| compound | system | functional | remark | result |
|---|---|---|---|---|
| hydroxylated α-cristobalite SiO2(101) (single silanols, 4.9 OH/nm²) | surface O atom (bonded to Si, and to W of the adsorbate; 0.4 Å below the adsorbate-free surface's top heavy atom) beside the adsorbed product of the step O-H* + WCl5 → O-WCl4* + HCl, adsorbed at an areal density of 0.61/nm² | HSE06 ΔSCF on r2SCAN+rVV10 geometries | its lab check passed, but had no case like this; the product may have lower forms | O 1s binding energy (referenced to the vacuum level of the adsorbate-free surface, calibrated to one measured line) 538.73 eV; oxygen 1s core-electron binding energy shift (ΔCEBE) from the same level in the substrate 0.78 eV |
| fluorinated (110)-oriented rutile GeO2 with surface F densities of 5.6 nm⁻² (terminal) and 5.6 nm⁻² (bridging) | surface O atom (bonded to 3 Ge; 3.7 Å below the surface's top heavy atom; one of 6 alike) | r2SCAN ΔSCF on r2SCAN+rVV10 geometries | its lab check passed, but had no case like this | O 1s binding energy (referenced to the vacuum level, calibrated to one measured line) 539.16 eV; oxygen 1s core-electron binding energy shift (ΔCEBE) from the same level in the substrate -0.15 eV; O 1s CLS in the initial-state approximation, relative to the substrate peak -0.12 eV; relaxation contribution to the O 1s chemical shift with respect to the substrate peak -0.03 eV |
| amorphous InGaZnO4 surface with OH at an areal density of 6.9 nm⁻² | O atom (bonded to C) of intact adsorbed CO, adsorbed at an areal density of 0.86/nm² | HSE06 ΔSCF on r2SCAN+rVV10 geometries | its lab check passed, but had no case like this; one small patch, and a learned potential made the glass; the surface is metastable, as it has a lower form; at best metastable, as a reacted form is lower; a bond of the surface opens | O 1s binding energy (referenced to the vacuum level of the adsorbate-free surface, calibrated to one measured line) 536.30 eV; oxygen 1s core-electron binding energy shift (ΔCEBE) from the same level in the substrate 1.76 eV |
| gaseous tetraisopropoxotitanium (Ti(OiPr)4) | O atom (bonded to C and Ti; one of 4 alike), free gas-phase molecule | RPBE ΔSCF on r2SCAN+rVV10 geometries | - | O 1s binding energy (referenced to the vacuum level, calibrated to one measured line) 536.18 eV; O 1s CLS relative to O coordinated to 2 H in an isolated H2O molecule -3.72 eV |
| (2×2)-O/Ru(0001) (0.25 ML, hcp hollow) | surface O atom (bonded to Ru, and to B of the adsorbate; 0.9 Å above the adsorbate-free surface's top heavy atom) beside reacted BCl3 (split into BCl2 (on O and Ru) and Cl (on Ru)), adsorbed at an areal density of 0.99/nm² | PBEsol ΔSCF on r2SCAN+rVV10 geometries | its lab check passed, but had no case like this; other products may be lower | Fermi-referenced O 1s XPS binding energy calibrated to a single measured peak 530.59 eV |
| clean, distorted cubic TaN(100) surface | O atom (bonded to C, and to Ta of the surface; accepting an H bond from O) of intact adsorbed acetylacetone (enol), adsorbed at an areal density of 0.65/nm² | PBEsol ΔSCF on r2SCAN+rVV10 geometries | its lab check passed, but had no case like this; the thin slab distorts; the surface is metastable, as it has a lower form; the slab is probably too thin, so it may be 0.4 eV off; at best metastable, as a reacted form is lower | Fermi-referenced O 1s XPS binding energy calibrated to a single measured peak 531.84 eV |
| hydroxylated α-Al2O3(0001) surface with 15.3 bridging OH groups per nm² | O atom (in C2H6AlO3; bonded to C and O; accepting an H bond from O) of the adsorbed product of the step O-AlMe2* + O3 → O-AlMe(OOOMe)* (earlier: AlMe3 monomer binds at O-H and loses Me as CH4), adsorbed at an areal density of 0.73/nm² | r2SCAN ΔSCF on r2SCAN+rVV10 geometries | its lab check passed, but had no case like this; the product may have lower forms; less sure, as electrons probably drifted into a level that the hole pulls down | O 1s binding energy (referenced to the vacuum level of the adsorbate-free surface, calibrated to one measured line) 537.56 eV; oxygen 1s core-electron binding energy shift (ΔCEBE) from the same level in the substrate 3.32 eV; relaxation contribution to the O 1s chemical shift with respect to the substrate peak 0.10 eV |
| SiO2 on Si(001) under 1.5% biaxial tension | mean line of the regular O atoms inside the amorphous SiO2 in a stack | r2SCAN ΔSCF on HSE06 geometries | one small model of the interface | O 1s binding energy relative to the Si valence band maximum, calibrated to one experimental peak 532.73 eV |
| hydroxylated wurtzite ZnO(0001), with 5.6 bridging OH per nm² | surface O atom (bonded to H and 2 Zn; accepting an H bond from O; 0.2 Å above the adsorbate-free surface's top heavy atom) beside the adsorbed product of the step O-H* + InMe3 → O-InMe2* + CH4, coverage 0.92 per nm² | HSE06 ΔSCF on r2SCAN+rVV10 geometries | its lab check passed, but had no case like this; the slab has an unscreened polarization field; the slab's own field lowers the top's lines by roughly 0.2 eV against the substrate's; the product may have lower forms | O 1s binding energy (referenced to the vacuum level of the adsorbate-free surface, calibrated to one measured line) 534.42 eV; oxygen 1s core-electron binding energy shift (ΔCEBE) from the same level in the substrate 1.30 eV |
| gaseous trimethoxoaluminium (Al(OMe)3) | O atom (bonded to C and Al; one of 3 alike), free gas-phase molecule | PBEsol ΔSCF on r2SCAN+rVV10 geometries | its lab check passed, but lacked some of these elements | O 1s binding energy (referenced to the vacuum level, calibrated to one measured line) 537.69 eV; O 1s CLS relative to O coordinated to 2 H in an isolated H2O molecule -2.21 eV |
| gaseous propionic acid (EtCOOH) | O atom (bonded to H and C), free gas-phase molecule | RPBE ΔSCF on r2SCAN+rVV10 geometries | - | O 1s binding energy (referenced to the vacuum level, calibrated to one measured line) 539.88 eV; O 1s CLS relative to O coordinated to 2 H in an isolated H2O molecule -0.02 eV |
| bare m-ZrO2(-111) surface | O atom (bonded to H and C, and to Zr of the surface; donating an H bond to O) of intact adsorbed iPrOH, adsorbed at an areal density of 0.75/nm² | r2SCAN ΔSCF on r2SCAN+rVV10 geometries | its lab check passed, but had no case like this | O 1s binding energy (referenced to the vacuum level of the adsorbate-free surface, calibrated to one measured line) 537.56 eV; oxygen 1s core-electron binding energy shift (ΔCEBE) from the same level in the substrate 2.41 eV; O 1s CLS in the initial-state approximation, relative to the substrate peak 1.16 eV; relaxation contribution to the O 1s chemical shift with respect to the substrate peak 1.25 eV |
| (110) surface of molybdenum with a 2×1 superstructure of oxygen in threefold hollows at half-monolayer coverage | surface O atom (bonded to 3 Mo, and to Si of the adsorbate; 0.3 Å above the adsorbate-free surface's top heavy atom) beside reacted SiMe3(OMe) (split into C3H9Si (on O) and CH3O (on Mo)), adsorbed at an areal density of 0.89/nm² | PBEsol ΔSCF on r2SCAN+rVV10 geometries | its lab check passed, but had no case like this; other products may be lower | Fermi-referenced O 1s XPS binding energy calibrated to a single measured peak 531.64 eV |
| hydroxylated monoclinic HfO2(-111) surface (2.3 terminal OH/nm², 2.3 bridging OH/nm²) | surface O atom (bonded to Hf, and to Zr of the adsorbate; accepting an H bond from N, accepting an H bond from O; level with the adsorbate-free surface's top heavy atom) beside reacted Zr(NMe2)4 (split into C6H18N3Zr (on Hf and O) and C2H7N (with H from the slab, with no bond to the surface)), adsorbed at an areal density of 0.76/nm² | PBEsol ΔSCF on r2SCAN+rVV10 geometries | its lab check passed, but had no case like this; other products may be lower | O 1s binding energy (referenced to the vacuum level of the adsorbate-free surface, calibrated to one measured line) 535.09 eV; oxygen 1s core-electron binding energy shift (ΔCEBE) from the same level in the substrate -0.25 eV |
| bare Si(100), with buckled dimers (p(2×2)) | O atom (bonded to C, and to Si of the surface; O-C 1.31 Å, O-surface Si 1.83 Å) of intact adsorbed Cr(CO)6, coverage 0.85 per nm² | PBEsol ΔSCF on r2SCAN+rVV10 geometries | its lab check passed, but had no case like this; less sure, as electrons probably drifted into a level that the hole pulls down | O 1s binding energy (referenced to the vacuum level of the adsorbate-free surface, calibrated to one measured line) 537.32 eV |
| bare TiN(100) | O atom (bonded to 2 O) of intact adsorbed O3, coverage 0.86 per nm² | RPBE ΔSCF on r2SCAN+rVV10 geometries | its lab check passed, but had no case like this; at best metastable, as a reacted form is lower | Fermi-referenced O 1s XPS binding energy calibrated to a single measured peak 532.80 eV |
| monoclinic HfO2(010) between TiN(001) electrodes | O atom (bonded to 3 Hf at 2.04 to 2.16 Å; 3.1 Å from the defect's centre; 4.4 Å into the monoclinic HfO2(010) from the electrode's outer plane) at N on O's site (2.1 Å into the monoclinic HfO2(010) from the electrode's outer plane) in a stack | LAK ΔSCF on r2SCAN geometries | atoms' shifts narrowly missed their lab check; one small model of the interface; the stack has a lower, rebuilt form; includes a wider rearrangement of the stack; atoms move off their sites; the oxide's binding energies are probably too high | XPS binding energy of O 1s with respect to the Fermi level, calibrated to a single experimental line 532.18 eV |
| m-HfO2(010) between two Mo(110) contacts (5.6 extra O/nm²) | O atom (bonded to 2 Hf at 2.18 to 2.22 Å and 2 Mo at 2.19 to 2.25 Å; 1.7 Å into the monoclinic HfO2(010) from the electrode's outer plane) in a stack | LAK ΔSCF on r2SCAN geometries | atoms' shifts narrowly missed their lab check; one small model of the interface; the oxide's binding energies are probably too high | XPS binding energy of O 1s with respect to the Fermi level, calibrated to a single experimental line 530.52 eV |
| clean Co(0001) surface | O atom (in C5MoO5; bonded to C, and to Co of the surface; one of 2 alike) of reacted Mo(CO)6 (split into C5MoO5 (on Co) and CO (on Co)), adsorbed at an areal density of 1.19/nm² | RPBE ΔSCF on r2SCAN+rVV10 geometries | its lab check passed, but had no case like this; other products may be lower | Fermi-referenced O 1s XPS binding energy calibrated to a single measured peak 531.01 eV |
| Ir(111), with a quarter layer of O in fcc hollows (2×2) | O atom (in OH; bonded to H, and to Ir of the surface) of reacted EtCOOH (split into C3H5O (on Ir and O) and OH (on Ir)), coverage 0.98 per nm² | PBEsol ΔSCF on r2SCAN+rVV10 geometries | its lab check passed, but had no case like this; other products may be lower | Fermi-referenced O 1s XPS binding energy calibrated to a single measured peak 529.80 eV |
| NiAl(110) (clean surface) | O atom (bonded to S, and to Al and Ni of the surface) of intact adsorbed SO2, adsorbed at an areal density of 1.08/nm² | r2SCAN ΔSCF on r2SCAN+rVV10 geometries | its lab check passed, but had no case like this | Fermi-referenced O 1s XPS binding energy calibrated to a single measured peak 530.91 eV |
| clean Rh(111) surface | O atom (bonded to C and Si, and to Rh of the surface) of intact adsorbed SiMe3(OMe), adsorbed at an areal density of 1.01/nm² | PBEsol ΔSCF on r2SCAN+rVV10 geometries | its lab check passed, but had no case like this | Fermi-referenced O 1s XPS binding energy calibrated to a single measured peak 532.22 eV |
| fluorinated hexagonal La2O3(0001), with 15.0 F per nm² | surface O atom (bonded to 4 La; 2.3 Å below the surface's top heavy atom) | PBEsol ΔSCF on r2SCAN+rVV10 geometries | its lab check passed, but had no case like this; one of several forms of this termination; the surface is metastable, as it has a lower form; a little less sure, as it converged slowly | O 1s binding energy (referenced to the vacuum level, calibrated to one measured line) 534.81 eV |
| monoclinic ZrO2(010) sandwiched between TiN(001) electrodes with an excess of 5.5 O atoms/nm² | O atom (bonded to 1 Ti at 1.85 Å and 2 Zr at 2.11 to 2.29 Å; 1.1 Å from the defect's centre; 2.0 Å into the monoclinic ZrO2(010) from the electrode's outer plane) at an O vacancy (2.0 Å into the monoclinic ZrO2(010) from the electrode's outer plane) in a stack | r2SCAN ΔSCF | atoms' shifts narrowly missed their lab check; one small model of the interface; includes a wider rearrangement of the stack; atoms move off their sites; the defect has rebonded away from its first site; the oxide's binding energies are probably too high | XPS binding energy of O 1s with respect to the Fermi level, calibrated to a single experimental line 530.08 eV |
| clean Pt(111) surface | O atom (in ClMoO2; bonded to Mo, and to Pt of the surface) of the adsorbed product of the step MoO2Cl2 → MoO2Cl* + Cl*, adsorbed at an areal density of 0.94/nm² | PBEsol ΔSCF on r2SCAN+rVV10 geometries | its lab check passed, but had no case like this; the program warned about the relaxation's electronic state; the product may have lower forms | Fermi-referenced O 1s XPS binding energy calibrated to a single measured peak 529.99 eV |